Computed values

the reaction Ru(chd)(CO)3* → Ru(chd)(CO)2* + CO* on Ru(10-15) precovered with 5.9 O per nm², 1.69 nm² cell, chd: 1,3-cyclohexadiene by optB88-vdW//rev-vdW-DF2 (remark: the same calculation in rev-vdW-DF2 missed its lab check on clean surfaces' barriers; the layer rearranges into a higher form than its reference, and a lower one may exist; the search may have missed a lower arrangement of the layer) -> energy of the activated complex relative to the reactant in the gas phase -2.52 eV
the reaction MoO2Br2* → MoOBr2* + O* on Mo(321) precovered with 5.4 Al per nm², 1.11 nm² cell by rev-vdW-DF2 (remark: this method missed its lab check on clean surfaces' barriers) -> energy of the activated complex relative to the reactant in the gas phase -5.08 eV, transition-state destabilization relative to the clean surface, both energies referenced to the gas (positive = less stable) 1.17 eV
reaction Ir(C2H4)2(Cp)* → Ir(C2H4)(Cp)* + C2H4* on Ir(211) by r²SCAN+rVV10//rev-vdW-DF2 (remark: the same calculation in rev-vdW-DF2 missed its lab check; it probably has a faster way to split; only an estimate, as no saddle converged; further bonds break past the saddle) -> energy of the activated complex relative to the reactant in the gas phase -5.36 eV
reaction HCOOH* → HCO* + OH* on Rh(111) precovered with 1.9 (MeCp) per nm², 1.57 nm² cell by r²SCAN+rVV10//rev-vdW-DF2 (remark: the same calculation in rev-vdW-DF2 missed its lab check on clean surfaces' barriers; any barrier to entering the layer is left out; the slab's lower magnetic state isn't used) -> energy of the activated complex relative to the reactant in the gas phase -0.51 eV